Computed values

1. MgAg2GeS4 (100) (space group I-4), 5.6 Å film: HISS conduction band minimum below the vacuum level 3.36 eV